Simulation summary

[rev-vdW-DF2] CH2N on Si-terminated tetragonal MoSi2(112): shortest C-Si distance (adsorbate C, surface Si) = 1.99 Å, shortest N-Si distance (adsorbate N, surface Si) = 1.76 Å, d_C–H of the adsorbed species = 1.10 Å, d_C–N of the adsorbed species = 1.46 Å
[rev-vdW-DF2] CH2C adsorbed on the Ni/Si termination of NiSi(111): shortest C-Si distance (adsorbate C, surface Si) = 1.86 Å, shortest C-Ni distance (adsorbate C, surface Ni) = 2.14 Å, r(C–C) within the adsorbate = 1.52 Å, d_C–H of the adsorbed species = 1.10 Å